Calculated properties

| compound | functional | remark | log₁₀ of the desorption rate coefficient in s⁻¹ at 200 °C | log₁₀ of the desorption rate coefficient in s⁻¹ at 300 °C | log₁₀ of the desorption rate coefficient in s⁻¹ at 400 °C |
|---|---|---|---|---|---|
| CO adsorbate on the Co/Si-terminated CoSi(100) facet | detailed balance with unit sticking on rev-vdW-DF2 | this method missed its lab check on binding energies | -5.6 | -1.9 | 0.6 |
| cyclo[CH2CH2CH2CH2CH2] adsorbed on Al/Ni-terminated NiAl(110) | detailed balance with unit sticking on optB88-vdW//rev-vdW-DF2 | the same calculation in rev-vdW-DF2 missed its lab check on binding energies | 10.8 | 11.5 | 12.0 |